1. PtNi (#59), -1% uniaxial strain parallel to [001]: PBEsol lattice parameter a 2.673 Å, b lattice parameter 3.713 Å, length of lattice vector c 5.198 Å, volumetric mass density 16.34 g/cm3, mean nearest-neighbor separation 2.496 Å, shortest Pt–neighbor distance in the first coordination shell 2.496 Å
2. RuCo4Ni3 (#12): PBEsol ΔH_f 0.09 eV atom⁻¹
3. Sc5Ag4Zn (#123), uniaxially strained by -4.5% along [110], zero transverse strain: r2SCAN (remark: doubtful) strain energy per atom 18.57 meV atom⁻¹
4. Y3NiCd2 (P-3m1): r2SCAN volumetric mass density 6.422 g/cm3, mean nearest-neighbor separation 3.083 Å, lattice parameter a 5.095 Å, length of lattice vector c 6.330 Å, average distance from the Ni site to its 8 nearest neighbors 3.101 Å
5. LiGe2P3 (#9): r2SCAN electron effective mass 0.25 m0
6. CuAuLi8 (#88), (001) biaxial strain, ε = -1%: HSE06 electronic DOS in a window of about ±0.4 eV centered on the Fermi energy 0.319 states/eV per atom
7. Ag2CoAu9 (#12): WC electronic DOS in a window of about ±0.4 eV centered on the Fermi energy 0.540 states/eV per atom, spin polarization near E_F -48.77 %, largest atomic spin magnetic moment 1.847 μB
8. TiMo5Ir2 (#115): HSE06 (remark: doubtful: it includes the strain energy of another functional's geometry) ΔH_f -0.24 eV atom⁻¹